hexagonal ZrSe (P63/mmc) was studied in HSE06, where its density of states within about 0.2 eV of the Fermi level equals 0.210 states/eV per atom and its mean Fermi velocity equals 6.018 10⁵ m/s.
monoclinic Zr2CoNiSi2 (C2/m) (+1.5% axial strain along [100] at fixed cross-section) was studied in r2SCAN+SOC, where its density of states within about 0.2 eV of the Fermi level equals 0.546 states/eV per atom.
orthorhombic Lu4AsTe3 (Cmmm) was studied in r2SCAN+rVV10, where its density of states within about 0.2 eV of the Fermi level equals 0.359 states/eV per atom.
tetragonal V4O5 (I4/m) (constrained to the Ti4O5 lattice) was studied in PBEsol, where its density of states within about 0.2 eV of the Fermi level equals 0.790 states/eV per atom, its spin polarisation near the Fermi level equals 64.65 % and its largest spin moment on one atom equals 1.085 μB.
TaTi4W5 (P4/mmm) was studied in LAK, where its density of states within about 0.2 eV of the Fermi level equals 1.427 states/eV per atom.
tetragonal Lu4BiSbS4 (P4/mmm) was studied in OFR2 (remark: doubtful), where its density of states within about 0.2 eV of the Fermi level equals 0.560 states/eV per atom.
rhombohedral Mn7Co (R-3m) was studied in LDA, where its density of states within about 0.2 eV of the Fermi level equals 1.362 states/eV per atom, its spin polarisation near the Fermi level equals -49.37 % and its largest spin moment on one atom equals 3.685 μB.
Within TM, cubic NbVBr6 (Fm-3m) is found to have a density of states within about 0.2 eV of the Fermi level of 0.579 states/eV per atom, a spin polarisation near the Fermi level of -86.87 % and a largest spin moment on one atom of 2.474 μB.
L21 UNi2In ((001) biaxial strain, ε∥ = +3.6%, ε⊥ = 0) was studied in HISS, where its density of states within about 0.2 eV of the Fermi level equals 0.718 states/eV per atom, its mean Fermi velocity equals 3.818 10⁵ m/s, its energy relative to the unstrained cell equals 38.37 meV/atom and its mean in-plane stress, positive in tension equals 9.184 GPa.
Within r2SCAN, tetragonal CuCo4 (I4/m) is found to have a density of states within about 0.2 eV of the Fermi level of 0.753 states/eV per atom, a spin polarisation near the Fermi level of -66.47 % and a largest spin moment on one atom of 1.843 μB.
Within rev-vdW-DF2, rhombohedral CaGe2P2 (R-3m) (constrained to the SrGe2P2 lattice) is found to have a density of states within about 0.2 eV of the Fermi level of 0.071 states/eV per atom.
A15 Ta3Au (Pm-3n) ((111) biaxial strain, ε∥ = -3%, ε⊥ = 0) was studied in r2SCAN, where its density of states within about 0.2 eV of the Fermi level equals 1.329 states/eV per atom, its energy relative to the unstrained cell equals 49.02 meV/atom and its mean in-plane stress, positive in tension equals -15.81 GPa.